We ran transition-state theory on ωB97M(2)//PBE0-D3(BJ) on the gas-phase reaction SiMe3(vinyl) → SiHMe3 + C2H2 (remark: not checked against measurements) and found that its common logarithm of the unimolecular rate coefficient in the high-pressure limit (s⁻¹), 200 °C is -27.7, its common logarithm of the unimolecular rate coefficient in the high-pressure limit (s⁻¹), 300 °C is -20.5 and its common logarithm of the unimolecular rate coefficient in the high-pressure limit (s⁻¹), 400 °C is -15.4. We ran r2SCAN+rVV10//rev-vdW-DF2 on cyclo[CH(SiCl$_3$)CHCHCHCH]* on Co/Si-terminated CoSi$_2$(110) (remark: the same calculation in rev-vdW-DF2 missed its lab check on binding energies) and found that its adsorption free energy in the harmonic approximation at 200 °C and 10 Pa is -0.27 eV, its adsorption free energy in the harmonic approximation at 300 °C and 10 Pa is 0.05 eV and its adsorption free energy in the harmonic approximation at 400 °C and 10 Pa is 0.37 eV.